{"formula": "low-density amorphous InGaZnO₄ (5.24 g/cm³)", "case": "O atom (of a hydroxyl; neighbours In at 2.11 Å (which has 5 O), Zn at 2.17 Å (4 O), Zn at 2.19 Å (4 O); H at 0.973 Å; 0.97 Å from the defect) at interstitial H (charge +1; as a hydroxyl; nearest metals In at 2.6 Å, Zn at 2.7 Å, Zn at 2.7 Å, Zn at 2.7 Å and Ga at 3.3 Å), 1 eV line broadening, absolute energy scale set by the measured peak of ZnO", "xc": "LAK with a full core hole on r²SCAN geometries", "remark": "not checked against measurements; a learned potential made the glass", "peak cross-section of the O K-edge absorption (1st of 2 peaks) [Mb]": 1.49, "peak cross-section of the O K-edge absorption (2nd of 2 peaks) [Mb]": 0.44}